Simulation summary

Calculations on tellurium incorporated on the aluminum sublattice (Te$_{Al}$) in Rh2O3(II)-type Al$_{2}$O$_{3}$ (dopant: Te, 6.25%) with mBJ yield a net spin magnetisation per cell of 1 Bohr magnetons and a largest atomic spin magnetic moment of 0.479 Bohr magnetons. Calculations on the neutral germanium vacancy (V$_{Ge}$) in Yb$_{2}$SnGe$_{2}$ in P4/mbm (30-atom cell, μ$_{i}$ = μ$_{i}$(pure element)) with DFT (PBEsol) yield a formation energy E$_{f}$ of 1.15 eV.